Computed values

Ag₂AuCl₆Rb₃ (C2/m, monoclinic), on the lattice of K3Ag2AuCl6 by PBEsol (remark: without LO-TO splitting) -> top optical phonon 363 cm-1
C₂NNbZr₂ (I4/mmm, tetragonal) by MACE-MPA-0 (machine-learned potential) -> lowest optical phonon at the zone centre (negative if imaginary) 130.7 cm⁻¹